First-principles data

| Compound | Space group | System | Theory | Result |
|---|---|---|---|---|
| Sc<sub>8</sub>InS<sub>4</sub> | I4/m | - | r2SCAN | compression modulus 81 GPa |
| Sr<sub>3</sub>Lu<sub>4</sub>O<sub>9</sub> | R3 | - | r2SCAN | largest principal value of the r2SCAN BTE lattice thermal conductivity tensor at 300 K 4.26 W/m-K |
| BaTe3O8 | C2/c | - | r2SCAN | κ<sub>lat</sub> along the a axis at 300 K from the phonon Boltzmann equation in r2SCAN 2.75 W/m-K; phonon thermal conductivity along b at 300 K from r²SCAN Boltzmann transport calculations 2.11 W/m-K; r2SCAN BTE lattice thermal conductivity along c at 300 K 4.37 W/m-K; phonon MFP at 50% of cumulative κ<sub>L</sub> at 300 K from the Boltzmann transport equation with r2SCAN 28.6 nm; lattice contribution to the thermal conductivity at 300 K (directional average, single isotope per element, r2SCAN + BTE) 3.29 W/m-K; proportion of heat-carrying phonon scattering due to four-phonon interactions in an r2SCAN BTE calculation at 300 K 5.9 % |
| Mg<sub>2</sub>Si<sub>2</sub>As<sub>3</sub>P | C2 | (30-1)-oriented surface | r2SCAN | IP 5.4 eV |
| MgHgSn<sub>2</sub>As<sub>4</sub> | I-4 | - | r²SCAN with the gap of HSE06, with independent particles | k<sub>film</sub>(193 nm) 2.17; refractive index n of the film at 193 nm 1.43; thickness needed to block 193 nm light to OD 3 50 nm |
| In2O3 | Pbcn | - | r2SCAN | net spin moment 0.0 Bohr magnetons per atom |
| Cu<sub>2</sub>ZnSiSe<sub>2</sub>S<sub>2</sub> | Pmn2<sub>1</sub> | (230)-oriented surface | r2SCAN | specific surface energy 0.4 J/m2 |
| Mg<sub>4</sub>ZnS<sub>5</sub> | R3m | (11-20)-oriented surface | r2SCAN | specific surface energy 0.6 J/m2 |